Simulation summary

## wurtzite gallium mononitride (P63mc, hexagonal), complex formed by an In-on-Ga substitution and a Be-on-Ga substitution, charge 0, spin 1/2, about C1 symmetry, nucleus: Ga with 4 N at 1.93 to 1.96 Å, 1.94 Å from the atom with the most spin
DD-PBE0 on HSE06 geometries results
remark: the isotropic part lacks core polarization
A_iso(⁶⁹Ga): -91.8 MHz
b(⁶⁹Ga) (axial hf term, A∥ = a + 2b): -0.80 MHz

## zincblende gallium monoarsenide (F-43m, cubic), complex formed by a S-on-As substitution and Ga on the As site, charge 0, spin 1/2, about C1 symmetry, nucleus: Ga with 1 Ga at 2.38 Å, 2 As at 2.47 to 2.49 Å and 1 S at 2.52 Å, 2.38 Å from the atom with the most spin
r2SCAN on HSE06 geometries results
remark: sensitive to the k-mesh; the isotropic part lacks core polarization; in a test radical the isotropic part was over 25% off the all-electron value
A_iso(⁶⁹Ga): -33.6 MHz
b(⁶⁹Ga) (axial hf term, A∥ = a + 2b): 5.76 MHz